{"formula": "K2SnBrI3", "sg": "Immm", "xc": "r2SCAN meta-GGA", "effective mass of electrons [mₑ]": 0.14}